With DFT-PBEsol, we obtain for the band of the O-H stretch of weakly hydrogen-bonded OH bonded to Si (the lower in wavenumber of 2 such; 2 modes per cell) at the reacting site before the step O-H* + Mo(NMe2)4 → O-Mo(NMe2)3* + HNMe2 on α-cristobalite SiO2(101) with 4.9 single silanols per nm² (1.6 nm² cell) (remark: not checked against measurements) an infrared intensity per cell for polarization perpendicular to the surface of 29 km/mol.
With PBEsol ΔSCF on r2SCAN+rVV10 geometries, we obtain for a C atom (bonded to 3 H and In; one of 2 alike) of intact adsorbed InMe3 on surface-fluorinated (-111)-oriented monoclinic HfO2 (fluorine areal density 18.3 nm⁻²) (surface coverage 0.76 nm⁻²) (remark: not checked against measurements; the surface is metastable, as it has a lower form; partly dissociated, with a bond stretched by over 18%; at best metastable, as a reacted form is lower; a bond of the surface opens) a chemical shift ΔEb of the C 1s core level relative to C with 3 H and one In as bonded neighbours in an isolated In(CH3)3 molecule of 1.05 eV.